Simulation summary

Compound  Symmetry  Theory  Result
IrU₂(201) surface  C2/m, No. 12  r²SCAN  surface energy γ 1.0 J/m²
Ag₆SrBa₈  R3̄, No. 148  r²SCAN  volume 41 Å³/atom